Compound, Symmetry, Case, Method, Result, observed
cesium lithium hafnium telluride Cs2Li2HfTe4, C222, -, r2SCAN+rVV10, density 4.82 g/cm³; energy above competing phases -14 meV/atom; cohesive energy 3.61 eV/atom, -
TiGeTeSe2, Pnma, -, r2SCAN+D4, density 5.25 g/cm³, -
LiGaTeO5, P-1, -, r²SCAN, density 5.07 g/cm³; energy above competing phases 72 meV/atom; cohesive energy 4.22 eV/atom, -
lithium chromium vanadium oxide Li2CrVO4, R-3m, -, r2SCAN+U, density 4.25 g/cm³, -
C3O3N3Cl3, Pbcn, -, r2SCAN+D4, density 2.03 g/cm³; energy above competing phases 311 meV/atom, -
barium beryllium oxide BaBe3O4, P-62c, -, r²SCAN, density 4.39 g/cm³; cohesive energy 6.04 eV/atom, -
strontium yttrium tantalum oxide Sr2YTaO6, I4/m, -, GGA-PBE, density 6.23 g/cm³; energy above competing phases 17 meV/atom; cohesive energy 6.59 eV/atom, -
strontium nickel oxide Sr4Ni3O9, Imm2, -, r²SCAN, density 5.53 g/cm³; cohesive energy 5.01 eV/atom, -
cesium iridium oxide Cs2IrO3, Immm, -, r²SCAN, density 6.44 g/cm³; energy above competing phases 38 meV/atom; cohesive energy 4.09 eV/atom; states at Fermi level 0.20 per eV per atom, -
GeAs4Te7, C2/m, -, optB86b-vdW, density 5.99 g/cm³; energy above competing phases 56 meV/atom, -
bismuth telluride Bi2Te3, P63/mmc, spin-paired calculation, r2SCAN+rVV10, density 7.43 g/cm³; cohesive energy 2.77 eV/atom, "Bi2Te3 (R-3m): cohesive energy = 2.34 eV per atom (heats of formation); Bi2Te3 (hexagonal, R-3m): density = 7.859 g/cm³ (298 K)"
intermetallic Ca2Cd3Pb, P63/mmc, -, GGA-PBE, density 6.30 g/cm³; energy above competing phases 42 meV/atom; cohesive energy 1.83 eV/atom; states at Fermi level 0.45 per eV per atom, -
potassium sodium lead chloride KNaPbCl6, P21, -, r2SCAN+rVV10, density 3.31 g/cm³; energy above competing phases 19 meV/atom; cohesive energy 2.97 eV/atom, -
Fe2BaSi2O8, P321, -, r2SCAN+U, density 3.54 g/cm³; energy above competing phases 29 meV/atom, -
magnesium manganese oxide Mg3MnO4, Pm-3m, -, r2SCAN+U, density 4.05 g/cm³; energy above competing phases 31 meV/atom, -
K2PtCl6-type ZrRb2I6, -, -, r2SCAN+rVV10, density 4.48 g/cm³; cohesive energy 3.21 eV/atom, -
Sr2Sb2Te, I4/mmm, -, r²SCAN, density 5.38 g/cm³; energy above competing phases 99 meV/atom; cohesive energy 3.39 eV/atom; states at Fermi level 0.20 per eV per atom, -
thiospinel Co2ZnS4, -, -, r²SCAN, density 4.70 g/cm³; cohesive energy 3.89 eV/atom, -
BiCmBr6, R3, -, r2SCAN+rVV10, density 5.47 g/cm³; energy above competing phases 25 meV/atom; cohesive energy 3.36 eV/atom, -
beta-SnS, Cmcm, -, r2SCAN+rVV10, density 5.25 g/cm³; energy above competing phases 23 meV/atom; cohesive energy 3.77 eV/atom, "SnS (Pnma): cohesive energy = 682 kJ/mol (heats of formation); SnS (orthorhombic, Pnma): density = 5.08 g/cm³"
zirconium osmium telluride Zr2OsTe2, P-3m1, -, r2SCAN+rVV10, density 7.97 g/cm³; energy above competing phases 482 meV/atom; cohesive energy 5.52 eV/atom; states at Fermi level 0.34 per eV per atom, -
Ag2S, Cmcm, -, r2SCAN+rVV10, density 7.09 g/cm³; energy above competing phases -46 meV/atom; cohesive energy 3.25 eV/atom, "Ag2S (P21/c): cohesive energy = 3.03 eV per atom (heats of formation); Ag2S (α, monoclinic, P21/c): density = 7.3 g/cm³"
FeCu2SiSe4, I-42m, -, r²SCAN, density 5.19 g/cm³; cohesive energy 3.78 eV/atom, -
MnNa2TeO6, P-31c, -, r²SCAN, density 4.54 g/cm³; energy above competing phases -67 meV/atom; cohesive energy 4.23 eV/atom, -